First-principles data

trigonal RuBr2 (ruthenium dibromide) (P-3m1)
functional: optB86b-vdW
crystallographic density D_x: 6.32 g/cm3
signed distance to the hull of all other phases (positive above): 187 meV atom⁻¹